We ran rev-vdW-DF2 on fluorine substituting for carbon (F<sub>C</sub>) (site 1 of 2) in Nb<sub>4</sub>WC<sub>2</sub>N<sub>3</sub> (P3m1, trigonal) (1 in 8) and found that its near-Fermi-level density of states (DOS, window half-width ≈ 0.4 eV) is 0.270 states/eV per atom. When the neutral neon interstitial (Ne<sub>i</sub>) in Ca<sub>2</sub>IrPt<sub>3</sub>Al<sub>4</sub> (P-4m2, tetragonal) (30-atom cell) is calculated with OFR2, the near-Fermi-level density of states (DOS, window half-width ≈ 0.4 eV) is 0.398 states/eV per atom. We ran MS-B86bl on In6GaBi (P4/mmm) and found that its near-Fermi-level density of states (DOS, window half-width ≈ 0.4 eV) is 0.448 states/eV per atom. When a neutral Sc vacancy in Sc3Pd2Zn3 (P-62m) (24-atom cell, from the pure elements) is calculated with PET-OMat-S (machine-learned potential), the E<sub>f</sub> is 2.3 eV. When AlGa<sub>3</sub>Sb<sub>2</sub>As<sub>2</sub> (Amm2, orthorhombic) is calculated with mTASK, the harmonic average of the effective mass of holes over crystal directions is 0.163 m0. When CsRb3Na2As2 (P3m1) is calculated with GGA-PBEsol, the polycrystalline shear wave velocity is 1.565 km s⁻¹ and the Debye characteristic temperature from elastic data is 156.6 K. When La<sub>3</sub>TiAlS<sub>7</sub> (P6<sub>3</sub>, hexagonal) is calculated with GGA-PBEsol (remark: doubtful: it relaxed to a cell whose proportions differ from the given one's by over 8%), the near-Fermi-level density of states (DOS, window half-width ≈ 0.4 eV) is 0.296 states/eV per atom, the spin polarization near the Fermi level is 51.70 % and the largest atomic spin magnetic moment is 0.827 μB. We ran HSE on zirconium germanate (I4<sub>1</sub>/amd, tetragonal) and found that its bulk modulus B<sub>0</sub> is 215 GPa. When ZrGeO4 (I41/a) is measured, the bulk modulus is 238 GPa. When Na<sub>2</sub>Mn<sub>3</sub>Cl<sub>8</sub> (R-3m, rhombohedral) is calculated with HSE, the theoretical widest gap in the density of states around E<sub>F</sub> is 4.751 eV, the theoretical energy gap between occupied and unoccupied states is 4.751 eV and the largest atomic spin magnetic moment is 4.567 μB. We ran r²SCAN on Sr<sub>2</sub>Ni<sub>3</sub> (Cmce, orthorhombic) and found that its atomic volume is 20 A^3/atom. When WIrCo2 (Cmcm) is calculated with GGA-PBEsol, the near-Fermi-level density of states (DOS, window half-width ≈ 0.2 eV) is 0.787 states/eV per atom, the spin polarization near the Fermi level is 2.74 %, the modulus of rigidity (Hill average) is 163.5 GPa, the E<sub>Hill</sub> is 420.7 GPa, the largest atomic spin magnetic moment is 0.293 μB and the Poisson's ratio (Voigt–Reuss–Hill average) is 0.287. We ran HSE on Ga substituting for Cd in CdHg3STe3 (R3m) (1 in 4) and found that its theoretical widest gap in the density of states around E<sub>F</sub> is 0.221 eV and its theoretical energy gap between occupied and unoccupied states is 0.000 eV. We ran PET-OMAD-S (machine-learned potential) on Hg2ZnCd7S4Se6 (Cm) and found that its heat of formation is -0.5 eV/atom. We ran rVV10 on a neutral iodine self-interstitial (I<sub>i</sub>) in iodine (Cmcm, orthorhombic) (32-atom cell, from the pure elements) (remark: doubtful: it relaxed to a cell whose proportions differ from the given one's by over 8%) and found that its E<sub>f</sub> is 1.5 eV. When nickel substituting for cobalt (Ni<sub>Co</sub>) in Ca<sub>2</sub>CoC<sub>2</sub>N<sub>2</sub> (C2/c, monoclinic) (1 in 4) is calculated with HSE, the near-Fermi-level density of states (DOS, window half-width ≈ 0.4 eV) is 0.136 states/eV per atom. When chromium substituting for zirconium (Cr<sub>Zr</sub>) (8-fold site) in Mn5Si3-type Zr<sub>5</sub>Si<sub>3</sub> (P6<sub>3</sub>/mcm, hexagonal) (10% Cr) is calculated with r²SCAN, the lattice parameter a is 7.903 angstrom, the c is 5.443 angstrom, the average of the 8 shortest interatomic distances from the doping site is 2.695 angstrom and the relative change in volume per atom is -4.552 %. We ran optPBE-vdW on bromine substituting for tellurium (Br<sub>Te</sub>) (6-fold site) in Sn<sub>2</sub>Sb<sub>2</sub>STe<sub>4</sub> (P-3m1, trigonal) (1 in 16) and found that its substitutional energy is -0.5 eV. When a thin film exposing the (110) face of Cs<sub>2</sub>Rh<sub>2</sub>NiS<sub>4</sub> (about 8 Å thick (on the ordered crystal's own axes), with Te for the outermost S) is calculated with GGA-PBEsol (remark: doubtful), the spin polarization near the Fermi level is 15.65 %. When the (11-20) surface plane of Rb<sub>2</sub>NaRhCl<sub>6</sub> (P-3m1, trigonal) (10.4 Å film) is calculated with HSE, the average nearest-neighbor distance is 2.570 angstrom, the film thickness measured between the outermost atomic centers is 10.29 angstrom and the smallest interatomic separation is 2.334 angstrom. When a neutral N vacancy in MgLaNO (Pmc21) (32-atom cell) is calculated with HSE12s, the theoretical widest gap in the density of states around E<sub>F</sub> is 0.820 eV, the theoretical energy gap between occupied and unoccupied states is 0.820 eV, the cell spin magnetic moment is 1 μB and the largest atomic spin magnetic moment is 0.060 μB. We ran GGA-PBEsol on the (10-10) surface plane of Y<sub>3</sub>RhGa<sub>3</sub>Sn<sub>2</sub> (P-62m, hexagonal) (18.6 Å film) and found that its E<sub>surf</sub> is 1.0 J m-2. We ran vdW-DF-cx on PdPt2F9 (P321) (remark: doubtful: it relaxed to a cell whose proportions differ from the given one's by over 8%) and found that its atomic volume is 14 A^3/atom. We ran r2SCAN+SOC on the (100) surface plane of SrLa<sub>5</sub>Au<sub>6</sub> (Cmmm, orthorhombic) (7.9 Å film) (remark: doubtful: it includes the strain energy of another functional's geometry) and found that its E<sub>surf</sub> is 0.8 J m-2. We ran DD-r2SCANH on Rb<sub>5</sub>H<sub>3</sub>Cl<sub>2</sub> (C2/m, monoclinic) and found that its theoretical widest gap in the density of states around E<sub>F</sub> is 6.169 eV and its theoretical energy gap between occupied and unoccupied states is 6.169 eV. When the (110) surface plane of Cu<sub>2</sub>HfSe<sub>3</sub> (C2/m, monoclinic) (3.7 Å film) is calculated with r²SCAN, the theoretical energy band gap is 1.3 eV. We ran EV93 on the (100) surface of LuPd2Si (Pnma) (7.1 Å film) and found that its workfunction is 4.0 eV. When a sheet of VCl3 (R-3) (1 layer) is calculated with rev-vdW-DF2, the heat of formation is -1.4 eV/atom. We ran r2SCAN+D3(BJ) on ZrTaSe<sub>4</sub> (P-3m1, trigonal) and found that its lattice parameter a is 3.634 angstrom and its c is 12.39 angstrom. When the (11-20) surface plane of SrRhF<sub>6</sub> (R-3m, rhombohedral) (10.8 Å film) is calculated with GGA-PBEsol, the workfunction is 7.4 eV. When Au<sub>2</sub>Ag<sub>4</sub>InSn<sub>3</sub> (Amm2, orthorhombic) is calculated with PET-OMat-S (machine-learned potential) (remark: doubtful: the cell and its end members may not have kept one structure), the ΔE<sub>mix</sub> vs. I4mm AuAg<sub>2</sub>In<sub>2</sub> and I4mm AuAg<sub>2</sub>Sn<sub>2</sub> is 9.857 meV per atom. When the (100) surface of ZrTaSi (P4/nmm) (3.8 Å film) is calculated with HISS, the near-Fermi-level density of states (DOS, window half-width ≈ 0.2 eV) is 0.594 states/eV per atom. We ran r2SCAN+SOC on the (10-10) surface of CaCu2Ge (P63/mmc) (7.1 Å film) (remark: doubtful) and found that its near-Fermi-level density of states (DOS, window half-width ≈ 0.2 eV) is 0.235 states/eV per atom.